First-principles data

RPBE on rescaled r2SCAN geometries gives a freestanding 0.21 nm thick membrane with (111) surface orientation, made of Cu [No. 225] (1 monolayer) (remark: not checked against measurements) an energy ΔE above the bulk crystalline phase (T = 0 K) of 0.661 eV atom⁻¹ and a surface excess energy based on nominal area at 0 K of 0.91 J/m^2.